Computed values

Within r²SCAN+rVV10, Ge(100)-(2×1) + 1 Cl per dimer atom + 1.6 O/nm² (simulation cell with a 1.28 nm² cross-section parallel to the surface) (remark: a rebuilt layer, which a real surface needn't reach; from a provisional projection) is found to have a mean ICOHP of the intact back bonds to Ge before the modification (surface Ge bonded to 1 O of the added atoms) of -5.19 eV and a mean ICOHP of the intact back bonds to Ge after the modification (surface Ge bonded to 1 O of the added atoms) of -5.31 eV.